{"compound": "wurtzite AlN", "space_group": "P63mc", "system": "Mg on Al's site next to a vacancy of N, charge -1, spin 1/2, about Cs symmetry, nucleus: N with 4 Al at 1.88 to 1.90 Å, 1.9 Å from the atom with the most spin, mean of 2 alike", "method": "r2SCAN on HSE06 geometries", "remark": "in a test radical the isotropic part was over 25% off the all-electron value", "¹⁴N isotropic hyperfine coupling constant [MHz]": 12.9, "axial part b of the ¹⁴N hyperfine interaction (A∥ = a_iso + 2b) [MHz]": 1.12}